{"compound": "Y3Sc3Al2N8", "space_group": "R3m", "system": "+0.75% uniaxial strain along [1-100]", "method": "HISS", "atomic volume [Å^3/atom]": 11.7}
{"compound": "Hf3ScGe4Sb4", "space_group": "Pmm2", "method": "PET-OMat-S (machine-learned potential)", "atomic volume [Å^3/atom]": 21.2}
{"compound": "Au3Ge", "space_group": "P6_3/mmc", "method": "PET-OMat-S (machine-learned potential)", "atomic volume [Å^3/atom]": 18.2}
{"compound": "V2AlN", "space_group": "P6_3/mmc", "method": "r²SCAN", "atomic volume [Å^3/atom]": 11.5}
{"compound": "ZrTeSe4", "space_group": "C2/m", "system": "+1.5% biaxial strain in the (100) plane", "method": "r²SCAN+D3(BJ)", "atomic volume [Å^3/atom]": 27.3}
{"compound": "Cd2Zn5Te7", "space_group": "R3m", "method": "r²SCAN", "atomic volume [Å^3/atom]": 30.4}
{"compound": "ScAg2O4", "space_group": "I4_1/a", "system": "+1% biaxial strain in the (001) plane", "method": "PET-OMat-S (machine-learned potential)", "atomic volume [Å^3/atom]": 12.0}
{"compound": "ScCr2AlO6", "space_group": "R3", "method": "MACE-MPA-0+D3(BJ) (machine-learned potential)", "atomic volume [Å^3/atom]": 10.1}
{"compound": "NaHSe (sodium hydroselenide)", "space_group": "Ama2", "method": "optB88-vdW", "atomic volume [Å^3/atom]": 22.3}
{"compound": "Mo4Ag", "space_group": "I4/m", "method": "EAM (force field)", "atomic volume [Å^3/atom]": 16.2}
{"compound": "VWCN", "space_group": "P3m1", "method": "PET-MAD-S 1.6 (machine-learned potential)", "atomic volume [Å^3/atom]": 9.7}
{"compound": "Hf2InP", "space_group": "P63/mmc", "system": "-0.75% biaxial strain in the (0001) plane", "method": "PET-OMAD-S (machine-learned potential)", "atomic volume [Å^3/atom]": 20.0}
{"compound": "NbCo4Al3", "space_group": "I4/mmm", "system": "-1% biaxial strain in the (001) plane", "method": "GGA-PBEsol", "atomic volume [Å^3/atom]": 11.9}
{"compound": "MoVSi", "space_group": "Pnma", "method": "PET-OMat-S (machine-learned potential)", "atomic volume [Å^3/atom]": 13.9}
{"compound": "CaIr2In2", "space_group": "I4/mmm", "system": "+2% uniaxial strain along [001]", "method": "r²SCAN", "atomic volume [Å^3/atom]": 21.8}
{"compound": "CoNiAg2", "space_group": "P-6m2", "method": "MACE-MPA-0 (machine-learned potential)", "atomic volume [Å^3/atom]": 14.7}